Computed values

We ran r2SCAN meta-GGA on Hf₂Zr₂Pb₂C₃ (hafnium zirconium lead carbide) (P3̄m1) and found that its mean atomic volume is 17 Å³ per atom.

When InGa3Ge2S2 (Pc) is calculated with r2SCAN meta-GGA, the crystallographic density Dx is 4.72 g/cm3 and the formation energy ΔEcp relative to the most competing phases is 35 meV per atom.

We ran r2SCAN+rVV10 on Se₂S₇ (P3₁21) and found that its crystallographic density Dx is 2.55 g/cm3, its formation energy ΔEcp relative to the most competing phases is 39 meV per atom and its cohesive energy is 2.95 eV per atom.

We ran HSE06 hybrid DFT on MgZn₅O₆ (magnesium zinc oxide) (Cm) and found that its formation energy per atom is -1.7 eV per atom.

We ran r2SCAN meta-GGA on a (101̄0) slab of Sc-Ti-Ru compound ScTi₆Ru₇ (R3̄) and found that its surface energy σ is 2.8 J m⁻².

In experiments on Hf (P63/mmc), the shear modulus is 56 GPa (hcp, polycrystal, 298 K) and the Young's modulus is 138 GPa (hcp, 294 K). We ran r2SCAN meta-GGA on alpha-Hf and found that its shear modulus μ is 62 GPa and its Young's modulus E is 157 GPa.

We ran r2SCAN meta-GGA on a (118) slab of Zr-Ga compound ZrGa₂ (I4₁/amd) and found that its work function is 4.1 eV.

When CuCdBeAlTe₄ (I4̄) is calculated with r2SCAN+rVV10, the shear modulus μ is 25 GPa and the Young's modulus E is 66 GPa.

When Ga₃RhO₆ (gallium rhodium oxide) (C2/m) is calculated with r2SCAN meta-GGA, the mean atomic volume is 11 Å³ per atom.

When W₇N₈ (tungsten nitride) (P6₃/mmc) is calculated with r2SCAN meta-GGA, the mean atomic volume is 10 Å³ per atom.

We ran r2SCAN+rVV10 on Na₂CuSb (sodium copper antimonide) (Cmcm) and found that its crystallographic density Dx is 4.01 g/cm3, its formation energy ΔEcp relative to the most competing phases is 36 meV per atom and its cohesive energy is 2.65 eV per atom.

We ran HSE06 hybrid DFT on PbIn₁₅O₂₄ (lead indium oxide) (P2) and found that its net spin moment is 0.0 μB/atom.

We ran r2SCAN+rVV10 on Ca3Y3ScAl6Sn3O24 (R-3c) and found that its crystallographic density Dx is 4.68 g/cm3, its formation energy ΔEcp relative to the most competing phases is 4 meV per atom and its cohesive energy is 6.37 eV per atom.

We ran r2SCAN+rVV10 on chalcopyrite MgSnAs₂ (I4̄2d) and found that its net spin moment is 0.0 μB/atom.

We ran r2SCAN+rVV10 on a (011̄8) slab of Ba₄O₃ (barium oxide) (R3̄m) and found that its surface energy σ is 0.4 J m⁻².

When AgCu₂NbTe₄ (silver copper niobium telluride) (P4̄2m) is calculated with r2SCAN+rVV10, the formation energy per atom is -0.3 eV per atom.